Within r²SCAN+D3(BJ)-ATM+SOC, Ru2Ga3 in I4/mmm is found to have a density of electronic states g(E) within roughly 0.2 eV on either side of the Fermi level of 0.336 states/eV per atom.

Au3Mn2 in I4/mmm was studied in MVS (remark: not the ground state), where its net spin moment equals 1.7 μ_B/atom.

Within GGA-PBEsol, CdTaN2 in P4/mmm is found to have a V/N of 12 Å^3/atom.

Within HSE, Li2SiS3 in Cc is found to have a bulk modulus B0 of 37 GPa.